Simulation summary

formula, space group, theory, formation energy [eV atom⁻¹]
magnesium iron iridium arsenide Mg2FeIrAs2, P-1, r²SCAN, -0.37
Ti-Ta-Nb compound TiTa6Nb, Amm2, r²SCAN, 0.03
mercury cadmium fluoride Hg2CdF6, P4_2/mnm, r²SCAN, -1.85
Nb-Pd-Pt compound NbPd2Pt4, C2/m, r²SCAN, -0.40
Sr-Ca-Ir compound Sr2CaIr, Pnma, r²SCAN, -0.22
Fe-Rh-Ir compound Fe3Rh2Ir3, Pmmm, r²SCAN, -0.11
lithium scandium tantalum nitride LiSc2TaN4, Fmm2, r²SCAN, -1.72
mercury rhodium sulfide HgRh2S4, Fd-3m, r²SCAN, -0.54